DFT results

## amorphous InGaZnO<sub>4</sub> generated with a cooling rate of 3 K/ps, O atom (neighbours Ga at 1.93 Å (which has 5 O), Ga at 1.99 Å (5 O), In at 2.26 Å (6 O), In at 2.27 Å (6 O); 1.67 Å from the defect) at an O vacancy (charge +2; the missing O was bonded to 3 Ga; nearest metals Ga at 1.6 Å, Ga at 2.1 Å, Ga at 2.7 Å, Ga at 2.7 Å and In at 3.2 Å)
LAK ΔSCF on r2SCAN geometries results
remark: not checked against measurements; a learned potential made the glass; includes a lasting rearrangement of the glass; without the cell's charged background, about 0.2 eV higher per unit of positive charge
ΔE<sub>B</sub>(O 1s) with respect to the pristine-film O average: 0.01 eV

## amorphous In-Zn oxide (In:Zn = 5:1), O atom (of a hydroxyl; neighbours Zn at 2.04 Å (which has 5 O), In at 2.23 Å (5 O), In at 2.36 Å (6 O); H at 0.992 Å; 0.99 Å from the defect) at interstitial H (charge +1; as a hydroxyl; nearest metals Zn at 2.4 Å, In at 2.6 Å, Zn at 2.7 Å, In at 2.7 Å and In at 2.8 Å)
LAK ΔSCF on r2SCAN geometries results
remark: a learned potential made the glass; without the cell's charged background, about 0.2 eV higher per unit of positive charge
ΔE<sub>B</sub>(O 1s) with respect to the pristine-film O average: 1.71 eV

## amorphous Al<sub>2</sub>O<sub>3</sub> on the (001) surface of bixbyite In<sub>2</sub>O<sub>3</sub>, O atom (bonded to 1 W at 1.77 Å and 1 In at 2.19 Å with an angle of 147°; bonded to the added W; 0.6 Å into the bixbyite In2O3 from the interface) at W on In's site with added H (charge +3; spin moment 1 μB; at the interface) in a stack
PBEsol ΔSCF on HSE06 geometries results
remark: atoms' shifts narrowly missed their lab check; one small model of the interface; the mean of any spin-split line; includes a wider rearrangement of the stack
change in the same atom's O 1s binding energy on introducing the defect: 1.87 eV

## amorphous Ga-Zn mixed oxide with a molar Ga-to-Zn ratio of 1:2, O atom (neighbours Ga at 1.87 Å (which has 4 O), Zn at 1.97 Å (4 O), Zn at 2.03 Å (4 O), Zn at 2.43 Å (5 O); 2.29 Å from the defect) at an O vacancy (charge +2; the missing O was bonded to 1 Ga and 2 Zn; nearest metals Zn at 2.0 Å, Ga at 2.0 Å, Zn at 2.2 Å, Ga at 3.2 Å and Zn at 3.2 Å)
LAK ΔSCF on r2SCAN geometries results
remark: not checked against measurements; a learned potential made the glass; includes a lasting rearrangement of the glass; without the cell's charged background, about 0.2 eV higher per unit of positive charge
ΔE<sub>B</sub>(O 1s) with respect to the pristine-film O average: 0.15 eV

## rhombohedral LaAlO3 (R-3c), Bi on Al's site, charge +2, atom: O with 1 Al at 1.89 Å, 1 Bi at 2.03 Å and 4 La at 2.51 to 3.11 Å, 2.0 Å from the defect
PBEsol ΔSCF on r2SCAN geometries results
remark: such values missed their lab check
E<sub>B</sub>(O 1s) − E<sub>B</sub>(O 1s, perfect crystal): 0.91 eV

## (101) surface of α-cristobalite SiO<sub>2</sub> with a single-silanol density of 4.9 nm⁻², O atom (in HIOSb; bonded to H and Sb; accepting an H bond from O, donating an H bond to O) of the adsorbed product of the step O-SbI2* + H2O → O-SbI(OH)* + HI (earlier: SbI3 binds at O-H and loses I as HI), adsorbed at an areal density of 0.61/nm²
PBEsol ΔSCF on r2SCAN+rVV10 geometries results
remark: not checked against measurements; the product may have lower forms; less sure, as electrons probably drifted into a level that the hole pulls down
O 1s core-level shift with respect to O bound to 2 H atoms in gaseous H<sub>2</sub>O: -2.15 eV

## amorphous In-Ga-Zn oxide (In:Ga:Zn = 3:1:1), O atom (neighbours In at 2.20 Å (which has 6 O), In at 2.22 Å (6 O), In at 2.23 Å (5 O), In at 2.28 Å (5 O); 2.51 Å from the defect) at interstitial H (charge -1; as H on metal; nearest metals In at 1.9 Å, In at 1.9 Å, Ga at 3.2 Å, Ga at 3.3 Å and Ga at 3.3 Å)
LAK ΔSCF on r2SCAN geometries results
remark: not checked against measurements; a learned potential made the glass; usually not the lowest form at this charge; without the cell's charged background, about 0.2 eV higher per unit of positive charge
ΔE<sub>B</sub>(O 1s) with respect to the pristine-film O average: -0.45 eV

## m-hafnium(IV) oxide, Ca–F complex (Ca<sub>Hf</sub>–F<sub>i</sub>), charge -3, atom: O with 3 Hf at 1.98 to 2.87 Å, 1 Ca at 2.32 Å, 1 F at 2.37 Å and 1 O at 2.41 Å, 2.3 Å from the defect
HSE06 ΔSCF on r2SCAN geometries results
remark: such values missed their lab check
O 1s core-level shift relative to the same site in the perfect crystal: -1.53 eV
O 1s XPS chemical shift vs. the mean of all oxygen sites in the defect-free crystal: -1.79 eV